Computed values

SiH3N(C(CH3)(NCH(CH3)2))(CH(CH3)2) on the Co/Si-terminated CoSi2(110) surface by rev-vdW-DF2 (remark: this method missed its lab check; some starts fell apart, so it may be short-lived) → surface binding energy of the adsorbate, Eb (negative if bound) -0.70 eV, formation energy referenced to gas-phase CH4, NH3, SiH4 and H2 5.77 eV
amorphous multicomponent oxide with In, Ga and Zn cations in a mole ratio of 4:2:3, In atom (with a share of the trapped electrons; neighbours O at 2.09, 2.19, 2.26 and 2.32 Å; nearest metal Ga at 2.65 Å; 1.73 Å from the defect) at an O vacancy (charge 0; the missing O was bonded to 1 In and 2 Ga; nearest metals Ga at 1.5 Å, In at 1.7 Å, Ga at 2.9 Å, In at 3.0 Å and Zn at 3.2 Å) by r2SCAN (remark: not checked against measurements; a learned potential made the glass; with the core hole its sign may differ) → In 1s BE shift (initial state only) vs. mean In BE of the defect-free film 0.11 eV, In 1s binding energy shift without final-state effects, relative to the same atom in the absence of the defect 0.04 eV